DFT (PBE) gives rhombohedral GdOF a maximum local spin moment of 6.902 μ_B.
MACE-MPA-0 (machine-learned potential) gives BaSrTi2O6 (P4/mmm) an enthalpy of formation of -3.3 eV atom⁻¹.
DFT (r2SCAN) gives MgCdZn4O6 (P2/m) ((001) biaxial strain, ε = +0.8%) a maximum first-shell Mg–neighbour separation r_max of 2.177 Å.
DFT (PBE) predicts that KBiHf2O6 (Pmm2) (+3% uniaxial strain along [010], other dimensions held) has a strain energy of 8.493 meV per atom and a σ_uniaxial (tensile > 0) of 6.292 GPa.
revPBE+D3(BJ) gives a sheet of ZnCl2 a min. optical phonon freq. at Γ (imag. as negative) of 119.0 cm-1.
PBE+D3 gives AlCl3 (C2/m) a mean clamped-ion dielectric constant of 3.097 and a n_avg (long-wavelength limit, mean over directions) of 1.760. Measurements on it find a refractive index of 1.56 (at 589 nm).
DFT (PBE) gives Co2Cu (I4/mcm) (at 3 GPa) a ΔV/V_0 of -1.770 %.
PBE+D3 gives ordered In0.6Al0.4As0.8P0.2 (R3m) a volume per atom of 26 Å^3/atom.